First-principles data

* Zn2GaPN4 (No. 82): v2-sregTM computed smallest direct gap 3.043 eV
* TiNbRu3Al3 (No. 25): SCAN (remark: doubtful: it includes the strain energy of another functional's geometry) formation energy -0.51 eV/atom